With optB88-vdW//rev-vdW-DF2, we obtain for atomic H coadsorbed with Cp on Ru(10-15) (Cp preadsorbed at 2.4 per nm²) (cell cross-section 1.69 nm^2) (remark: the same calculation in rev-vdW-DF2 missed its lab check on clean surfaces; the search may have missed a lower arrangement of the layer; the clean surface's cell may differ in width) a change in adsorption energy relative to the clean surface (positive = weaker binding) of 0.06 eV.